DFT results

At the r2SCAN+rVV10 level, Mg_Ni in NiRhF₆ in R3̄ (on 1 of 4 sublattice sites) shows a substitution energy of -4.61 eV. At the BLYP level, Ni_Si in tetragonal silicon(IV) sulfide in I4̄2d (on 1 of 8 sublattice sites) (remark: doubtful: it includes the strain energy of another functional's geometry) shows a substitution energy of 2.65 eV. At the PET-OMat-S (machine-learned potential) level, Ru substituting for Mn (site 2 of 2) in MnP4 in Cc (1 in 8) shows a substitution energy of -0.13 eV. According to r2SCAN+SOC, P_C (site 1 of 4) in Hf₅ZrC₄N₂ in P3m1 (on 1 of 16 sublattice sites) (remark: doubtful: it includes the strain energy of another functional's geometry) has a substitution energy of 1.79 eV.